First-principles data

Within DFT-r2SCAN, Cu2 Ge1 O3 [Cc, no. 9] is found to have a crystallographic density Dx of 5.52 g cm⁻³, an E_compound − E_competing phases of 182 meV/atom and a cohesive energy per atom of 4.35 eV per atom.
ScI2Br [C2/m] was studied in r2SCAN+rVV10, where its crystallographic density Dx equals 4.34 g cm⁻³, its E_compound − E_competing phases equals 11 meV/atom and its cohesive energy per atom equals 3.75 eV per atom.
the titanium chromium arsenide TiCrAs [P6̄2m, no. 189] was studied in DFT-r2SCAN, where its crystallographic density Dx equals 6.49 g cm⁻³, its E_compound − E_competing phases equals 80 meV/atom, its cohesive energy per atom equals 4.29 eV per atom and its N(EF) equals 0.67 per eV per atom.
Au2 Se3 Si1 [P2₁/c, no. 14] was studied in DFT-r2SCAN, where its crystallographic density Dx equals 7.00 g cm⁻³, its E_compound − E_competing phases equals 105 meV/atom and its cohesive energy per atom equals 3.38 eV per atom.
Within rev-vdW-DF2, Sn3Te4 [R-3m] is found to have a crystallographic density Dx of 6.43 g cm⁻³ and a N(EF) of 0.641 per eV per atom.
Within DFT-r2SCAN, 2H-NbS₂ is found to have a crystallographic density Dx of 4.24 g cm⁻³ and a cohesive energy per atom of 5.33 eV per atom. Experimentally, it has a density of 4.41 g/cm³ (hexagonal). Experimentally, NbS2 (phase not stated) has a cohesive energy of 5.68 eV per atom.
Within DFT-r2SCAN, BaSi6ON8 [Imm2] is found to have a crystallographic density Dx of 3.77 g cm⁻³, an E_compound − E_competing phases of -9 meV/atom and a cohesive energy per atom of 5.99 eV per atom.
As1 Cu1 Ga2 Te2 [I4̄m2, no. 119] was studied in DFT-r2SCAN, where its crystallographic density Dx equals 5.73 g cm⁻³, its E_compound − E_competing phases equals 17 meV/atom and its cohesive energy per atom equals 3.19 eV per atom.
Bi12TiO20 [I23] was studied in DFT-r2SCAN, where its crystallographic density Dx equals 8.96 g cm⁻³, its E_compound − E_competing phases equals -8 meV/atom and its cohesive energy per atom equals 4.18 eV per atom. Measurements on Bi12TiO20 (I23) find a density of 9.1 g/cm³ (sillenite, single crystal, pycnometry).
rock-salt CeO was studied in DFT-r2SCAN, where its crystallographic density Dx equals 8.24 g cm⁻³, its E_compound − E_competing phases equals -34 meV/atom, its cohesive energy per atom equals 6.49 eV per atom and its N(EF) equals 0.67 per eV per atom. Measurements on it find a density of 7.9 g/cm³.
Within r2SCAN+U, the zirconium vanadium oxide ZrVO₄ [P2/c, no. 13] is found to have a crystallographic density Dx of 5.48 g cm⁻³ and an E_compound − E_competing phases of 5 meV/atom.
Within DFT-r2SCAN, intermetallic GdMn₂ [R3̄m, no. 166] is found to have a crystallographic density Dx of 7.47 g cm⁻³, an E_compound − E_competing phases of 42 meV/atom, a cohesive energy per atom of 3.52 eV per atom and a N(EF) of 0.90 per eV per atom.
Within DFT-r2SCAN, the chromium manganese nickel silicide Cr₃Mn₃Ni₁₆Si₇ [R3m, no. 160] is found to have a crystallographic density Dx of 7.19 g cm⁻³, an E_compound − E_competing phases of 1 meV/atom, a cohesive energy per atom of 4.86 eV per atom and a N(EF) of 0.57 per eV per atom.
Mn2 Na3 O6 Sb1 [C2/m, no. 12] was studied in r2SCAN+U, where its crystallographic density Dx equals 4.69 g cm⁻³ and its E_compound − E_competing phases equals -32 meV/atom.
intermetallic Ru₄Pt₃ [I4/mmm, no. 139] was studied in DFT-r2SCAN, where its crystallographic density Dx equals 16.45 g cm⁻³, its E_compound − E_competing phases equals 1 meV/atom, its cohesive energy per atom equals 6.05 eV per atom and its N(EF) equals 0.75 per eV per atom.
CaCu2O4 [I41/a] was studied in DFT-r2SCAN, where its crystallographic density Dx equals 5.02 g cm⁻³, its E_compound − E_competing phases equals -76 meV/atom and its cohesive energy per atom equals 4.54 eV per atom.